DFT results

According to HISS, the point defect Pb_Hf in monoclinic hafnium dioxide (overall spin moment 0 μB when the defect charge is 0, 1 μB when it is -1) (remark: one charge is never the lowest (negative U); such values missed their lab check) has a reorganization energy in charge state 0, from the optimized geometry of charge state -1 of 1.29 eV, a Huang–Rhys factor S for relaxation in charge state 0 from the geometry of charge state -1 of 22, an effective vibrational energy ħΩ of the charge 0 state along the 0/-1 configuration coordinate of 54 meV, a reorganization energy in charge state -1, from the optimized geometry of charge state 0 of 1.33 eV, a Huang–Rhys factor S for relaxation in charge state -1 from the geometry of charge state 0 of 25 and an effective vibrational energy ħΩ of the charge -1 state along the 0/-1 configuration coordinate of 49 meV.
At the HISS level, the Ga_Si–Pt_Si complex in silicon (overall spin moment 1 μB when the defect charge is 0, 0 μB when it is -1) (remark: the spin is unsure; such values missed their lab check) shows a reorganization energy in charge state 0, from the optimized geometry of charge state -1 of 0.20 eV, a Huang–Rhys factor S for relaxation in charge state 0 from the geometry of charge state -1 of 15, an effective vibrational energy ħΩ of the charge 0 state along the 0/-1 configuration coordinate of 14 meV, a reorganization energy in charge state -1, from the optimized geometry of charge state 0 of 0.20 eV, a Huang–Rhys factor S for relaxation in charge state -1 from the geometry of charge state 0 of 15 and an effective vibrational energy ħΩ of the charge -1 state along the 0/-1 configuration coordinate of 14 meV.
At the HSE level, the point defect S_N in beta-silicon nitride (N site, CN = 3 (Si), d_avg = 1.73 Å, M = 0 μB (q = +1), 1 μB (q = 0)) (remark: one charge is never the lowest (negative U); such values missed their lab check) shows a reorganization energy in charge state +1, from the optimized geometry of charge state 0 of 2.71 eV.
At the HSE level, the point defect W_i in gallium(III) nitride (N↑ − N↓ equivalent to 0 μB at q = +4 and 1 μB at q = +3, higher-lying local minimum at q = +3) (remark: such values missed their lab check) shows a reorganization energy in charge state +4, from the optimized geometry of charge state +3 of 0.90 eV, a Huang–Rhys factor S for relaxation in charge state +4 from the geometry of charge state +3 of 32, an effective vibrational energy ħΩ of the charge +4 state along the +4/+3 configuration coordinate of 25 meV, a reorganization energy in charge state +3, from the optimized geometry of charge state +4 of 0.93 eV, a Huang–Rhys factor S for relaxation in charge state +3 from the geometry of charge state +4 of 33 and an effective vibrational energy ħΩ of the charge +3 state along the +4/+3 configuration coordinate of 25 meV.
At the DD-r2SCAN level, the point defect Tc_Si in 4H-silicon carbide (Si_h site, net magnetic moment 1 μB when the charge is 0 and 0 μB when it is -1) (remark: such values missed their lab check) shows a reorganization energy in charge state 0, from the optimized geometry of charge state -1 of 0.24 eV, a Huang–Rhys factor S for relaxation in charge state 0 from the geometry of charge state -1 of 3.4, an effective vibrational energy ħΩ of the charge 0 state along the 0/-1 configuration coordinate of 58 meV, a reorganization energy in charge state -1, from the optimized geometry of charge state 0 of 0.24 eV, a Huang–Rhys factor S for relaxation in charge state -1 from the geometry of charge state 0 of 3.3 and an effective vibrational energy ħΩ of the charge -1 state along the 0/-1 configuration coordinate of 58 meV.
According to HSE, the point defect Cu_i in low quartz (silicon dioxide) (overall spin moment 0 μB when the defect charge is +1, 1 μB when it is 0) (remark: one charge is never the lowest (negative U); such values missed their lab check) has a reorganization energy in charge state +1, from the optimized geometry of charge state 0 of 2.89 eV.
At the r²SCAN level, the V_O–V_O complex in monoclinic IGZO [P2/m] (cation-ordered structure, O site coordinated by 3 In + 1 Zn (mean distance 2.12 Å) and O site coordinated by 3 In + 1 Zn (mean distance 2.12 Å), total magnetic moment 1 μB for q = +1 and 0 μB for q = 0, metastable configuration at q = 0) (remark: one charge is never the lowest (negative U); one charge would lose its carrier to a band; such values missed their lab check) shows a reorganization energy in charge state +1, from the optimized geometry of charge state 0 of 1.08 eV, a Huang–Rhys factor S for relaxation in charge state +1 from the geometry of charge state 0 of 57, an effective vibrational energy ħΩ of the charge +1 state along the +1/0 configuration coordinate of 15 meV, an effective vibrational energy ħΩ of the charge 0 state along the +1/0 configuration coordinate of 14 meV and an emission FWHM at 0 K for hole capture in charge state 0 of 0.38 eV.